Calculated properties

## the aqueous cleavage of the Si-O bond of Si(OSi(OH)3)2F-OSi(OH)3 (a cluster model of SiO2) by water (helped by H3PO4), 3 further explicit waters, etchant at 1 mol/L, associative path
PBE0-D3(BJ)/SMD//B3LYP-D4 results
remark: this method missed its lab check
Gibbs energy barrier at 25 °C (largest rise from the reactants or any minimum reached first): 65.4 kJ/mol
log10 of the Eyring rate per bond in s⁻¹ (25 °C, 1 mol/L of etchant): 1.3

## aqueous cleavage of the Si-O bond of Si(OH)2-O in the ring Si(OH)2O(SiH2O)4 (a cluster model of SiO2) by HF with H3O⁺, 3 extra explicit H2O, [preassociated etchant] = 1 M, associative alternative to the lowest-energy path found
r²SCAN-D4/SMD//B3LYP-D4 results
remark: this method missed its lab check
Gibbs energy barrier at 25 °C (largest rise from the reactants or any minimum reached first): 62.0 kJ/mol

## aqueous cleavage of the Sn-O bond of Sn(OH)3-OIn(OH)2(H2O) (a cluster model of an oxide of In, Ga, Zn or Sn, such as IGZO or ITO) by water, extra explicit H2O: 3, medium: pure water, reaction: hydrolysis
PBE0-D3(BJ)/SMD//B3LYP-D4 results
remark: this method missed its lab check; the metal has fewer neighbors than in many solids, so may react far more easily than its film; the metal may hold too few waters; ωB97M-V's barriers on metals are below measured ones; forms with a further bridge, which can be much lower, were left out
Gibbs energy barrier at 25 °C (largest rise from the reactants or any minimum reached first): 45.3 kJ/mol
log10 of the Eyring rate per bond in s⁻¹ (25 °C, in pure water): 4.9

## Si–O bond cleavage by H2O in the zirconium silicate cluster Si(OH)₃-OZr(OH)₃ in aqueous solution, +3 explicit H2O, pure H2O, associative, not the lowest path found
ωB97M-V/SMD//B3LYP-D4 results
remark: this method missed its lab check; the metal has fewer neighbors than in many solids, so may react far more easily than its film; the metal may hold too few waters; forms with a further bridge, which can be much lower, were left out
Gibbs energy barrier at 25 °C (largest rise from the reactants or any minimum reached first): 79.1 kJ/mol

## acidic Si–O hydrolysis (cluster: Si(OH)₃-OSi(OH)₃, model for: SiO₂, etchant: aq. H₃O⁺), no further explicit waters, etchant at 1 mol/L, associative path
ωB97M-V/C-PCM//B3LYP-D4 results
remark: this method missed its lab check; with so few waters the separated reactants lie too high, so the etchant seems too reactive
Gibbs energy barrier at 25 °C (largest rise from the reactants or any minimum reached first): 78.4 kJ/mol
log10 of the Eyring rate per bond in s⁻¹ (25 °C, 1 mol/L of etchant): -0.9

## Ga-Sb bond breaking by OH⁻(aq) in GaSb modeled as a GaCl₂(H₂O)-SbH₂ cluster, hydrolysis reaction, 3 additional explicit waters, etchant concentration 1 mol/L
ωB97M-V/SMD//B3LYP-D4 results
remark: this method missed its lab check; the metal has fewer neighbors than in many solids, so may react far more easily than its film; the metal may hold too few waters; ωB97M-V's barriers on metals are below measured ones
Gibbs energy barrier at 25 °C (largest rise from the reactants or any minimum reached first): 170.9 kJ/mol
log10 of the Eyring rate per bond in s⁻¹ (25 °C, 1 mol/L of etchant): -17.1

## the aqueous cleavage of the Si-Ge bond of Si(GeH3)(OH)2-GeH3 (a cluster model of SiGe) by OH⁻ with N(CH3)4⁺, 3 further explicit waters, etchant at 1 mol/L, its parts already together, associative path
LC-ωPBE-D3(BJ)/SMD//B3LYP-D4 results
remark: this method missed its lab check; ωB97M-V's barriers for Ge and SiGe are far above those from measured etch rates
Gibbs energy barrier at 25 °C (largest rise from the reactants or any minimum reached first): 54.4 kJ/mol
log10 of the Eyring rate per bond in s⁻¹ (25 °C, 1 mol/L of preassociated etchant): 3.3

## HF₂⁻ attack on SiH₃-Br in water leading to Si–Br cleavage, explicit solvation by 3 further H2O, 1 mol dm⁻³ etchant, by an associative mechanism
PBE0-D3(BJ)/SMD//B3LYP-D4 results
remark: this method missed its lab check; rough, as its top isn't a saddle
Gibbs energy barrier at 25 °C (largest rise from the reactants or any minimum reached first): 29.7 kJ/mol
log10 of the Eyring rate per bond in s⁻¹ (25 °C, 1 mol/L of etchant): 7.6